Relaxed structures from a DFT study of interstitial H at the ⟨100⟩ edge dislocation in Mo (Im-3m)

They can include metastable forms and reference structures, such as a clean host or a free molecule. Learned potentials proposed many of the starting structures, and made any amorphous part.

The defect in the dipole's cell (HMo588), relaxed in PBEsol with the first 380 atoms held:
589
Lattice="33.1361 0 0 0.0801 30.9729 2.2131 0 0 8.8525" pbc="T T T"
Mo 2.434 0.115 2.214
Mo 15.677 0.063 2.215
Mo 5.752 0.269 2.214
Mo 12.323 0.321 2.215
Mo 9.05 0.395 2.215
Mo 17.471 2.063 2.214
Mo 0.67 2.172 2.214
Mo 3.99 2.324 2.214
Mo 14.122 2.3 2.215
Mo 7.349 2.524 2.214
Mo 10.694 2.629 2.215
Mo 22.416 4.029 2.215
Mo 25.617 4.036 2.215
Mo 19.206 4.133 2.215
Mo 28.83 4.128 2.214
Mo 15.973 4.303 2.215
Mo 32.056 4.253 2.214
Mo 2.166 4.386 2.214
Mo 5.458 4.538 2.214
Mo 12.685 4.525 2.216
Mo 8.857 4.796 2.215
Mo 24.039 6.228 2.215
Mo 20.884 6.273 2.215
Mo 27.196 6.273 2.215
Mo 17.724 6.394 2.215
Mo 30.359 6.372 2.214
Mo 0.39 6.494 2.215
Mo 3.573 6.622 2.215
Mo 11.289 6.626 2.218
Mo 14.548 6.554 2.215
Mo 6.757 6.777 2.215
Mo 19.416 8.543 2.215
Mo 22.511 8.459 2.215
Mo 25.614 8.457 2.215
Mo 28.721 8.528 2.214
Mo 31.82 8.642 2.214
Mo 16.344 8.687 2.215
Mo 1.76 8.773 2.214
Mo 13.34 8.846 2.216
Mo 4.787 8.926 2.214
Mo 7.712 9.121 2.216
Mo 10.466 9.086 2.216
Mo 21.018 10.728 2.215
Mo 24.078 10.677 2.214
Mo 27.144 10.715 2.214
Mo 30.202 10.817 2.214
Mo 17.98 10.856 2.215
Mo 0.104 10.951 2.214
Mo 14.979 11.032 2.215
Mo 3.113 11.105 2.214
Mo 12.019 11.245 2.215
Mo 6.087 11.284 2.215
Mo 9.059 11.44 2.216
Mo 22.566 12.93 2.214
Mo 25.606 12.921 2.214
Mo 19.54 13.039 2.215
Mo 28.644 13.005 2.214
Mo 31.664 13.139 2.214
Mo 16.539 13.212 2.215
Mo 1.531 13.295 2.214
Mo 13.554 13.409 2.215
Mo 4.524 13.46 2.214
Mo 7.526 13.598 2.215
Mo 10.556 13.59 2.215
Mo 18.055 15.391 2.215
Mo 33.128 15.487 2.214
Mo 2.993 15.645 2.214
Mo 15.066 15.583 2.214
Mo 6.005 15.781 2.215
Mo 9.036 15.83 2.215
Mo 12.066 15.757 2.214
Mo 1.456 17.835 2.215
Mo 13.58 17.935 2.214
Mo 4.477 17.969 2.215
Mo 10.555 18.044 2.214
Mo 7.514 18.054 2.215
Mo 2.918 20.157 2.215
Mo 12.102 20.246 2.214
Mo 5.977 20.26 2.215
Mo 9.043 20.297 2.214
Mo 4.4 22.446 2.214
Mo 7.506 22.517 2.214
Mo 10.61 22.515 2.213
Mo 2.761 24.602 2.214
Mo 5.925 24.702 2.214
Mo 9.081 24.747 2.214
Mo 12.236 24.702 2.214
Mo 4.29 26.847 2.214
Mo 7.504 26.938 2.214
Mo 10.705 26.945 2.214
Mo 2.599 28.945 2.214
Mo 5.874 29.08 2.214
Mo 12.366 29.101 2.214
Mo 9.124 29.161 2.214
Mo 0.778 0.038 4.427
Mo 4.091 0.192 4.427
Mo 13.983 0.196 4.428
Mo 7.407 0.346 4.428
Mo 10.68 0.395 4.428
Mo 32.161 2.1 4.427
Mo 2.322 2.247 4.427
Mo 15.801 2.174 4.428
Mo 5.661 2.414 4.427
Mo 12.339 2.514 4.428
Mo 9 2.595 4.428
Mo 20.811 4.069 4.428
Mo 27.222 4.077 4.428
Mo 17.583 4.215 4.428
Mo 30.44 4.188 4.428
Mo 0.538 4.319 4.428
Mo 14.342 4.405 4.428
Mo 3.791 4.456 4.427
Mo 7.144 4.661 4.428
Mo 10.455 4.899 4.429
Mo 22.459 6.238 4.428
Mo 25.615 6.241 4.428
Mo 19.301 6.326 4.428
Mo 28.774 6.317 4.427
Mo 31.938 6.432 4.428
Mo 16.128 6.475 4.428
Mo 1.97 6.557 4.427
Mo 12.932 6.615 4.43
Mo 5.148 6.69 4.428
Mo 8.415 6.878 4.427
Mo 24.06 8.447 4.428
Mo 20.96 8.493 4.428
Mo 27.167 8.486 4.428
Mo 17.872 8.609 4.428
Mo 30.271 8.582 4.427
Mo 0.225 8.705 4.427
Mo 3.281 8.844 4.428
Mo 14.824 8.769 4.429
Mo 11.86 8.926 4.429
Mo 6.259 9.002 4.428
Mo 9.098 9.301 4.43
Mo 22.546 10.692 4.428
Mo 25.611 10.685 4.427
Mo 19.496 10.786 4.428
Mo 28.675 10.76 4.427
Mo 16.474 10.94 4.428
Mo 31.725 10.88 4.427
Mo 1.613 11.026 4.427
Mo 13.495 11.123 4.428
Mo 4.602 11.191 4.428
Mo 7.555 11.398 4.428
Mo 10.557 11.389 4.429
Mo 24.086 12.912 4.427
Mo 21.05 12.973 4.428
Mo 27.127 12.953 4.427
Mo 18.036 13.118 4.428
Mo 30.156 13.068 4.427
Mo 0.031 13.216 4.427
Mo 15.046 13.31 4.428
Mo 3.028 13.378 4.427
Mo 6.022 13.54 4.428
Mo 12.062 13.508 4.428
Mo 9.043 13.622 4.428
Mo 31.628 15.407 4.428
Mo 16.56 15.487 4.427
Mo 1.492 15.567 4.427
Mo 4.498 15.715 4.428
Mo 13.567 15.676 4.427
Mo 7.518 15.821 4.428
Mo 10.553 15.811 4.428
Mo 33.089 17.759 4.428
Mo 2.965 17.906 4.428
Mo 15.084 17.856 4.427
Mo 5.994 18.022 4.428
Mo 12.071 18.002 4.427
Mo 9.035 18.062 4.428
Mo 1.396 20.094 4.428
Mo 4.446 20.214 4.428
Mo 13.624 20.189 4.427
Mo 7.51 20.289 4.427
Mo 10.575 20.283 4.427
Mo 2.85 22.392 4.428
Mo 5.954 22.488 4.427
Mo 9.06 22.527 4.427
Mo 12.161 22.481 4.427
Mo 4.346 24.657 4.427
Mo 7.506 24.734 4.427
Mo 10.661 24.736 4.427
Mo 2.68 26.786 4.427
Mo 5.898 26.898 4.427
Mo 12.31 26.905 4.427
Mo 9.107 26.956 4.427
Mo 4.24 29.016 4.427
Mo 14.005 29.014 4.428
Mo 7.503 29.132 4.427
Mo 10.745 29.151 4.428
Mo 2.434 0.115 6.641
Mo 15.677 0.063 6.641
Mo 5.753 0.269 6.64
Mo 12.323 0.321 6.641
Mo 9.05 0.395 6.641
Mo 17.471 2.063 6.641
Mo 0.67 2.172 6.641
Mo 3.99 2.324 6.64
Mo 14.122 2.3 6.641
Mo 7.349 2.524 6.641
Mo 10.694 2.629 6.641
Mo 22.416 4.029 6.641
Mo 25.617 4.036 6.641
Mo 19.206 4.133 6.641
Mo 28.83 4.128 6.641
Mo 15.973 4.303 6.641
Mo 32.056 4.253 6.641
Mo 2.166 4.386 6.641
Mo 5.458 4.538 6.64
Mo 12.685 4.525 6.642
Mo 8.857 4.797 6.641
Mo 24.039 6.228 6.641
Mo 20.884 6.273 6.641
Mo 27.196 6.273 6.641
Mo 17.724 6.394 6.641
Mo 30.359 6.372 6.64
Mo 0.39 6.494 6.641
Mo 3.573 6.622 6.641
Mo 11.289 6.626 6.643
Mo 14.548 6.554 6.642
Mo 6.757 6.777 6.641
Mo 19.416 8.543 6.641
Mo 22.511 8.459 6.641
Mo 25.614 8.457 6.641
Mo 28.721 8.528 6.641
Mo 31.82 8.642 6.64
Mo 16.344 8.687 6.642
Mo 1.76 8.773 6.64
Mo 13.34 8.846 6.643
Mo 4.787 8.926 6.641
Mo 7.712 9.121 6.642
Mo 10.466 9.086 6.643
Mo 21.018 10.728 6.641
Mo 24.078 10.677 6.641
Mo 27.144 10.715 6.64
Mo 30.202 10.817 6.64
Mo 17.98 10.856 6.641
Mo 0.104 10.951 6.64
Mo 14.979 11.032 6.641
Mo 3.113 11.105 6.64
Mo 12.019 11.245 6.641
Mo 6.087 11.284 6.641
Mo 9.059 11.44 6.642
Mo 22.566 12.93 6.641
Mo 25.606 12.921 6.64
Mo 19.54 13.039 6.641
Mo 28.644 13.005 6.64
Mo 31.664 13.139 6.64
Mo 16.539 13.212 6.641
Mo 1.531 13.295 6.64
Mo 13.554 13.409 6.641
Mo 4.524 13.46 6.64
Mo 7.526 13.598 6.641
Mo 10.556 13.59 6.641
Mo 18.055 15.391 6.641
Mo 33.128 15.487 6.64
Mo 2.993 15.645 6.641
Mo 15.066 15.583 6.64
Mo 6.005 15.781 6.641
Mo 9.036 15.83 6.641
Mo 12.066 15.757 6.641
Mo 1.456 17.835 6.641
Mo 13.58 17.935 6.64
Mo 4.477 17.969 6.641
Mo 10.555 18.044 6.64
Mo 7.514 18.054 6.641
Mo 2.918 20.157 6.641
Mo 12.102 20.246 6.64
Mo 5.977 20.26 6.641
Mo 9.043 20.297 6.64
Mo 4.4 22.446 6.641
Mo 7.506 22.517 6.64
Mo 10.61 22.515 6.64
Mo 2.761 24.602 6.641
Mo 5.925 24.702 6.64
Mo 9.081 24.747 6.64
Mo 12.236 24.702 6.64
Mo 4.29 26.847 6.64
Mo 7.504 26.938 6.64
Mo 10.705 26.945 6.64
Mo 2.599 28.945 6.64
Mo 5.874 29.08 6.64
Mo 12.366 29.101 6.641
Mo 9.124 29.161 6.64
Mo 0.778 0.038 8.854
Mo 4.091 0.192 8.854
Mo 13.983 0.196 8.854
Mo 7.407 0.346 8.854
Mo 10.68 0.395 8.855
Mo 32.161 2.1 8.854
Mo 2.322 2.247 8.854
Mo 15.801 2.174 8.855
Mo 5.661 2.414 8.854
Mo 12.339 2.514 8.855
Mo 9 2.595 8.855
Mo 20.811 4.069 8.854
Mo 27.222 4.077 8.854
Mo 17.583 4.215 8.854
Mo 30.44 4.188 8.854
Mo 0.538 4.319 8.854
Mo 14.341 4.405 8.855
Mo 3.791 4.456 8.854
Mo 7.144 4.661 8.855
Mo 10.456 4.897 8.856
Mo 22.459 6.238 8.855
Mo 25.615 6.241 8.855
Mo 19.301 6.326 8.855
Mo 28.774 6.317 8.854
Mo 31.938 6.432 8.855
Mo 16.128 6.475 8.855
Mo 1.97 6.557 8.854
Mo 12.932 6.615 8.857
Mo 5.148 6.69 8.855
Mo 8.415 6.878 8.854
Mo 24.06 8.447 8.855
Mo 20.96 8.493 8.855
Mo 27.167 8.486 8.854
Mo 17.872 8.609 8.855
Mo 30.271 8.582 8.854
Mo 0.225 8.705 8.854
Mo 3.281 8.844 8.854
Mo 14.824 8.769 8.856
Mo 11.86 8.926 8.856
Mo 6.259 9.002 8.855
Mo 9.098 9.301 8.856
Mo 22.546 10.692 8.854
Mo 25.611 10.685 8.854
Mo 19.496 10.786 8.855
Mo 28.675 10.76 8.854
Mo 16.474 10.94 8.855
Mo 31.725 10.88 8.854
Mo 1.613 11.026 8.854
Mo 13.495 11.123 8.855
Mo 4.602 11.192 8.854
Mo 7.555 11.398 8.854
Mo 10.557 11.389 8.855
Mo 24.086 12.912 8.854
Mo 21.05 12.973 8.854
Mo 27.127 12.953 8.854
Mo 18.036 13.118 8.855
Mo 30.156 13.068 8.854
Mo 0.031 13.216 8.854
Mo 15.046 13.31 8.855
Mo 3.028 13.378 8.854
Mo 6.022 13.54 8.855
Mo 12.062 13.508 8.855
Mo 9.043 13.622 8.855
Mo 31.628 15.407 8.854
Mo 16.56 15.487 8.854
Mo 1.492 15.567 8.854
Mo 4.498 15.715 8.855
Mo 13.567 15.676 8.854
Mo 7.518 15.821 8.855
Mo 10.553 15.811 8.854
Mo 33.089 17.759 8.855
Mo 2.965 17.906 8.854
Mo 15.084 17.856 8.854
Mo 5.994 18.022 8.855
Mo 12.071 18.002 8.854
Mo 9.035 18.062 8.854
Mo 1.396 20.094 8.855
Mo 4.446 20.214 8.854
Mo 13.624 20.189 8.854
Mo 7.51 20.289 8.854
Mo 10.575 20.283 8.854
Mo 2.85 22.392 8.854
Mo 5.954 22.488 8.854
Mo 9.06 22.527 8.854
Mo 12.161 22.481 8.854
Mo 4.346 24.657 8.854
Mo 7.506 24.734 8.854
Mo 10.661 24.736 8.853
Mo 2.68 26.786 8.854
Mo 5.898 26.898 8.854
Mo 12.31 26.905 8.854
Mo 9.107 26.956 8.854
Mo 4.24 29.016 8.854
Mo 14.005 29.014 8.854
Mo 7.503 29.132 8.854
Mo 10.745 29.151 8.854
Mo 24 1.819 2.214
Mo 20.754 1.884 2.214
Mo 27.247 1.893 2.215
Mo 30.52 2.028 2.214
Mo 24.086 15.142 2.214
Mo 21.056 15.214 2.214
Mo 27.117 15.194 2.214
Mo 30.128 15.33 2.214
Mo 22.567 17.378 2.214
Mo 25.597 17.376 2.214
Mo 28.597 17.515 2.215
Mo 19.565 17.558 2.214
Mo 31.589 17.68 2.215
Mo 16.58 17.761 2.214
Mo 24.066 19.533 2.214
Mo 21.099 19.71 2.214
Mo 27.035 19.693 2.213
Mo 18.138 19.936 2.214
Mo 30.008 19.871 2.215
Mo 33.016 20.024 2.215
Mo 15.139 20.119 2.214
Mo 22.654 21.859 2.212
Mo 25.405 21.863 2.213
Mo 19.781 22.114 2.213
Mo 28.329 22.055 2.213
Mo 31.356 22.204 2.214
Mo 1.3 22.333 2.214
Mo 16.777 22.288 2.214
Mo 13.706 22.433 2.214
Mo 26.342 24.205 2.215
Mo 21.814 24.279 2.213
Mo 18.581 24.416 2.214
Mo 29.541 24.355 2.212
Mo 32.727 24.482 2.214
Mo 15.402 24.582 2.214
Mo 24.116 26.158 2.209
Mo 20.483 26.429 2.216
Mo 27.654 26.439 2.214
Mo 30.947 26.588 2.214
Mo 1.062 26.721 2.214
Mo 17.17 26.668 2.215
Mo 13.922 26.842 2.214
Mo 22.413 28.393 2.215
Mo 25.738 28.432 2.213
Mo 29.123 28.648 2.214
Mo 19.019 28.673 2.214
Mo 32.446 28.802 2.214
Mo 15.659 28.908 2.215
Mo 24.071 30.585 2.214
Mo 20.791 30.678 2.215
Mo 27.361 30.699 2.214
Mo 17.444 30.91 2.214
Mo 30.682 30.858 2.214
Mo 22.378 1.833 4.427
Mo 25.619 1.84 4.427
Mo 19.113 1.967 4.427
Mo 28.88 1.957 4.428
Mo 24.015 4.021 4.428
Mo 22.569 15.161 4.427
Mo 25.605 15.153 4.427
Mo 19.553 15.294 4.428
Mo 28.624 15.259 4.427
Mo 24.08 17.349 4.427
Mo 27.1 17.435 4.427
Mo 21.059 17.458 4.427
Mo 30.094 17.597 4.428
Mo 18.073 17.659 4.427
Mo 22.567 19.573 4.425
Mo 25.566 19.58 4.426
Mo 19.623 19.837 4.427
Mo 28.519 19.784 4.426
Mo 16.644 20.033 4.427
Mo 31.508 19.951 4.428
Mo 24.023 21.684 4.429
Mo 21.257 22.01 4.426
Mo 26.861 21.975 4.425
Mo 29.836 22.133 4.426
Mo 18.296 22.198 4.427
Mo 32.894 22.271 4.427
Mo 15.249 22.367 4.427
Mo 24.695 24.118 4.41
Mo 20.197 24.327 4.428
Mo 27.963 24.287 4.422
Mo 31.144 24.419 4.427
Mo 1.18 24.543 4.427
Mo 17.006 24.5 4.428
Mo 13.824 24.65 4.427
Mo 22.486 26.191 4.416
Mo 25.97 26.321 4.421
Mo 29.32 26.519 4.426
Mo 18.824 26.562 4.428
Mo 32.579 26.655 4.427
Mo 15.55 26.76 4.427
Mo 24.093 28.374 4.431
Mo 20.756 28.499 4.427
Mo 27.445 28.558 4.428
Mo 30.793 28.727 4.427
Mo 17.335 28.796 4.428
Mo 0.957 28.874 4.427
Mo 22.437 30.604 4.427
Mo 25.709 30.623 4.425
Mo 19.131 30.788 4.428
Mo 29.022 30.778 4.427
Mo 32.34 30.936 4.427
Mo 24 1.819 6.641
Mo 20.754 1.884 6.641
Mo 27.247 1.892 6.641
Mo 30.52 2.027 6.641
Mo 24.086 15.142 6.64
Mo 21.056 15.213 6.64
Mo 27.117 15.193 6.64
Mo 30.128 15.33 6.641
Mo 22.567 17.377 6.64
Mo 25.597 17.376 6.64
Mo 28.598 17.515 6.641
Mo 19.565 17.557 6.64
Mo 31.59 17.68 6.641
Mo 16.579 17.761 6.64
Mo 24.064 19.526 6.64
Mo 21.098 19.707 6.64
Mo 27.034 19.694 6.64
Mo 18.138 19.935 6.64
Mo 30.007 19.87 6.641
Mo 33.017 20.024 6.641
Mo 15.138 20.119 6.64
Mo 22.644 21.838 6.64
Mo 25.415 21.843 6.638
Mo 19.777 22.112 6.64
Mo 28.336 22.051 6.639
Mo 31.358 22.203 6.64
Mo 1.3 22.333 6.641
Mo 16.776 22.288 6.64
Mo 13.706 22.433 6.64
Mo 26.355 24.199 6.637
Mo 21.831 24.273 6.639
Mo 18.585 24.416 6.64
Mo 29.538 24.354 6.64
Mo 32.726 24.482 6.64
Mo 15.403 24.582 6.64
Mo 24.125 26.158 6.633
Mo 20.494 26.426 6.641
Mo 27.653 26.437 6.64
Mo 30.946 26.588 6.64
Mo 1.062 26.721 6.64
Mo 17.172 26.668 6.641
Mo 13.922 26.842 6.64
Mo 22.403 28.396 6.641
Mo 25.75 28.441 6.641
Mo 29.125 28.648 6.641
Mo 19.02 28.672 6.641
Mo 32.446 28.802 6.641
Mo 15.66 28.908 6.641
Mo 24.071 30.587 6.64
Mo 20.789 30.678 6.64
Mo 27.362 30.7 6.64
Mo 17.444 30.91 6.641
Mo 30.682 30.858 6.64
H 24.298 24.224 6.767
Mo 24.023 21.68 8.85
Mo 24.669 24.12 8.845
Mo 24.091 28.374 8.846
Mo 22.378 1.833 8.854
Mo 25.619 1.842 8.854
Mo 19.113 1.966 8.854
Mo 28.88 1.957 8.854
Mo 24.015 4.021 8.854
Mo 22.569 15.161 8.854
Mo 25.605 15.153 8.853
Mo 19.553 15.294 8.854
Mo 28.624 15.259 8.853
Mo 24.08 17.349 8.854
Mo 27.1 17.435 8.853
Mo 21.059 17.458 8.853
Mo 30.094 17.597 8.854
Mo 18.073 17.659 8.854
Mo 22.567 19.571 8.855
Mo 25.567 19.578 8.855
Mo 19.623 19.837 8.854
Mo 28.52 19.784 8.854
Mo 16.644 20.033 8.854
Mo 31.508 19.951 8.854
Mo 21.256 22.009 8.854
Mo 26.86 21.975 8.853
Mo 29.835 22.133 8.853
Mo 18.295 22.197 8.853
Mo 32.893 22.271 8.854
Mo 15.249 22.367 8.853
Mo 20.198 24.326 8.852
Mo 27.96 24.288 8.854
Mo 31.144 24.419 8.853
Mo 1.18 24.543 8.853
Mo 17.006 24.5 8.853
Mo 13.824 24.65 8.853
Mo 22.465 26.201 8.868
Mo 25.97 26.32 8.86
Mo 29.32 26.519 8.854
Mo 18.826 26.562 8.853
Mo 32.579 26.655 8.853
Mo 15.55 26.76 8.854
Mo 20.754 28.503 8.854
Mo 27.445 28.557 8.853
Mo 30.793 28.727 8.853
Mo 17.335 28.796 8.854
Mo 0.957 28.874 8.853
Mo 22.437 30.605 8.854
Mo 25.709 30.623 8.855
Mo 19.13 30.788 8.854
Mo 29.022 30.778 8.854
Mo 32.34 30.936 8.854

The defect in the perfect supercell (HMo252), relaxed in PBEsol with the first 40 atoms held:
253
Lattice="21.9088 0 0 10.9544 19.9182 0 0 0 8.8525" pbc="T T T"
Mo 10.954 2.213 0
Mo 9.39 4.426 0
Mo 12.519 4.426 0
Mo 7.825 6.639 0
Mo 14.084 6.639 0
Mo 18.779 8.853 0
Mo 21.909 8.853 0
Mo 25.039 8.853 0
Mo 20.344 11.066 0
Mo 23.474 11.066 0
Mo 21.909 13.279 0
Mo 21.909 17.705 0
Mo 10.954 0 2.213
Mo 10.954 4.426 2.213
Mo 6.26 6.639 2.213
Mo 15.649 6.639 2.213
Mo 20.344 8.853 2.213
Mo 23.474 8.853 2.213
Mo 21.909 11.066 2.213
Mo 21.909 15.492 2.213
Mo 10.954 2.213 4.426
Mo 9.39 4.426 4.426
Mo 12.519 4.426 4.426
Mo 7.825 6.639 4.426
Mo 14.084 6.639 4.426
Mo 18.779 8.853 4.426
Mo 21.909 8.853 4.426
Mo 25.039 8.853 4.426
Mo 20.344 11.066 4.426
Mo 23.474 11.066 4.426
Mo 21.909 13.279 4.426
Mo 21.909 17.705 4.426
Mo 10.954 0 6.639
Mo 10.954 4.426 6.639
Mo 6.26 6.639 6.639
Mo 15.649 6.639 6.639
Mo 20.344 8.853 6.639
Mo 23.474 8.853 6.639
Mo 21.909 11.066 6.639
Mo 21.909 15.492 6.639
Mo 3.142 0.013 0.001
Mo 6.264 0.003 0
Mo 9.391 0 0
Mo 12.518 0 0
Mo 15.645 0.003 0
Mo 18.768 0.014 0.001
Mo 1.567 2.218 -0.001
Mo 4.697 2.218 0
Mo 7.826 2.214 0
Mo 14.082 2.214 0
Mo 17.212 2.217 0
Mo 3.13 4.429 -0.001
Mo 6.261 4.427 0
Mo 15.648 4.427 0
Mo 18.779 4.428 -0.001
Mo 4.695 6.64 0
Mo 10.955 6.638 0
Mo 17.214 6.64 0
Mo 20.344 6.641 -0.001
Mo 23.474 6.641 -0.001
Mo 9.389 8.85 0.001
Mo 12.52 8.849 0
Mo 6.26 8.851 0
Mo 15.649 8.851 0
Mo 7.822 11.061 0.001
Mo 10.955 11.06 0.001
Mo 14.087 11.062 0
Mo 17.215 11.065 0
Mo 26.602 11.065 0.001
Mo 9.383 13.262 0.001
Mo 12.527 13.262 0
Mo 15.652 13.276 0
Mo 18.78 13.278 0
Mo 25.037 13.278 0
Mo 28.166 13.275 0
Mo 10.954 15.419 0.022
Mo 14.089 15.486 0.001
Mo 17.216 15.491 0.001
Mo 20.345 15.492 0
Mo 23.473 15.492 0.001
Mo 26.602 15.491 0.001
Mo 29.729 15.485 0.001
Mo 12.587 17.73 0.024
Mo 15.659 17.707 0.001
Mo 18.782 17.705 0
Mo 25.036 17.705 0.001
Mo 28.159 17.707 0.002
Mo 31.23 17.73 0.024
Mo 1.567 0.007 2.214
Mo 4.7 0.003 2.214
Mo 7.827 0.001 2.213
Mo 14.082 0.001 2.214
Mo 17.209 0.004 2.215
Mo 20.341 0.006 2.214
Mo 3.131 2.218 2.213
Mo 6.262 2.215 2.213
Mo 9.39 2.213 2.213
Mo 12.518 2.213 2.213
Mo 15.647 2.215 2.214
Mo 18.777 2.217 2.213
Mo 21.908 2.215 2.211
Mo 4.696 4.428 2.214
Mo 7.825 4.426 2.213
Mo 14.084 4.427 2.213
Mo 17.213 4.428 2.213
Mo 20.344 4.428 2.213
Mo 23.474 4.429 2.213
Mo 9.39 6.638 2.213
Mo 12.519 6.638 2.213
Mo 18.779 6.641 2.212
Mo 21.909 6.641 2.212
Mo 25.039 6.641 2.213
Mo 10.954 8.85 2.214
Mo 7.824 8.851 2.214
Mo 14.085 8.85 2.214
Mo 17.214 8.852 2.214
Mo 26.604 8.852 2.213
Mo 6.258 11.064 2.214
Mo 9.388 11.061 2.215
Mo 12.521 11.06 2.215
Mo 15.651 11.064 2.214
Mo 18.78 11.066 2.213
Mo 25.038 11.065 2.213
Mo 7.823 13.275 2.215
Mo 10.954 13.269 2.218
Mo 14.086 13.275 2.215
Mo 17.216 13.277 2.214
Mo 20.345 13.279 2.213
Mo 23.473 13.278 2.213
Mo 26.602 13.277 2.214
Mo 9.383 15.489 2.216
Mo 12.526 15.488 2.216
Mo 15.653 15.491 2.213
Mo 18.781 15.491 2.213
Mo 25.037 15.491 2.214
Mo 28.164 15.491 2.214
Mo 10.955 17.704 2.223
Mo 14.099 17.708 2.222
Mo 17.22 17.706 2.214
Mo 20.345 17.705 2.213
Mo 23.472 17.705 2.214
Mo 26.598 17.706 2.215
Mo 29.719 17.707 2.222
Mo 3.132 0.004 4.426
Mo 6.262 0.001 4.426
Mo 9.39 0 4.426
Mo 12.518 0 4.426
Mo 15.646 0.002 4.427
Mo 18.777 0.004 4.426
Mo 21.909 0.005 4.417
Mo 1.565 2.217 4.426
Mo 4.697 2.215 4.426
Mo 7.826 2.214 4.426
Mo 14.083 2.214 4.426
Mo 17.212 2.215 4.426
Mo 20.343 2.216 4.426
Mo 3.131 4.429 4.425
Mo 6.261 4.427 4.426
Mo 15.649 4.427 4.426
Mo 18.778 4.429 4.426
Mo 21.909 4.428 4.425
Mo 4.695 6.64 4.426
Mo 10.955 6.638 4.426
Mo 17.214 6.64 4.426
Mo 20.344 6.641 4.426
Mo 23.474 6.641 4.426
Mo 9.389 8.85 4.427
Mo 12.519 8.85 4.427
Mo 6.26 8.852 4.426
Mo 15.649 8.852 4.426
Mo 7.824 11.063 4.427
Mo 10.954 11.061 4.427
Mo 14.085 11.064 4.427
Mo 17.215 11.065 4.426
Mo 26.603 11.065 4.427
Mo 9.389 13.277 4.427
Mo 12.521 13.277 4.428
Mo 15.652 13.277 4.427
Mo 18.78 13.278 4.426
Mo 25.038 13.278 4.427
Mo 28.167 13.277 4.427
Mo 10.954 15.485 4.422
Mo 14.088 15.49 4.427
Mo 17.217 15.491 4.427
Mo 20.345 15.492 4.426
Mo 23.473 15.492 4.426
Mo 26.601 15.491 4.428
Mo 29.729 15.49 4.427
Mo 12.528 17.706 4.413
Mo 15.654 17.705 4.427
Mo 18.782 17.705 4.426
Mo 25.036 17.705 4.427
Mo 28.163 17.705 4.428
Mo 31.29 17.706 4.415
Mo 1.569 0.006 6.638
Mo 4.699 0.002 6.64
Mo 7.826 0.001 6.639
Mo 14.082 0 6.64
Mo 17.21 0.003 6.64
Mo 20.338 0.006 6.638
Mo 3.132 2.218 6.638
Mo 6.261 2.215 6.639
Mo 9.39 2.213 6.639
Mo 12.519 2.213 6.639
Mo 15.647 2.215 6.639
Mo 18.777 2.218 6.638
Mo 21.909 2.216 6.635
Mo 4.695 4.428 6.638
Mo 7.825 4.426 6.639
Mo 14.084 4.426 6.64
Mo 17.213 4.428 6.639
Mo 20.344 4.429 6.638
Mo 23.474 4.428 6.638
Mo 9.39 6.638 6.639
Mo 12.519 6.638 6.639
Mo 18.779 6.641 6.639
Mo 21.909 6.64 6.639
Mo 25.039 6.641 6.639
Mo 7.824 8.85 6.639
Mo 10.954 8.851 6.639
Mo 14.085 8.851 6.639
Mo 17.214 8.852 6.639
Mo 26.603 8.852 6.639
Mo 6.259 11.064 6.64
Mo 9.389 11.062 6.639
Mo 12.521 11.062 6.639
Mo 15.651 11.064 6.639
Mo 18.78 11.066 6.639
Mo 25.038 11.066 6.639
Mo 7.822 13.274 6.64
Mo 10.954 13.271 6.637
Mo 14.087 13.274 6.64
Mo 17.215 13.278 6.64
Mo 20.345 13.279 6.639
Mo 23.473 13.279 6.639
Mo 26.602 13.278 6.64
Mo 9.379 15.484 6.634
Mo 12.531 15.484 6.633
Mo 15.653 15.492 6.641
Mo 18.781 15.492 6.639
Mo 25.037 15.492 6.64
Mo 28.164 15.492 6.642
Mo 10.955 17.726 6.566
Mo 14.089 17.707 6.635
Mo 17.216 17.705 6.639
Mo 20.345 17.705 6.639
Mo 23.473 17.705 6.64
Mo 26.601 17.706 6.639
Mo 29.728 17.706 6.634
H 10.955 17.155 8.299
Mo 21.909 0.015 8.85
Mo 20.342 2.218 8.851
Mo 21.909 4.428 8.851
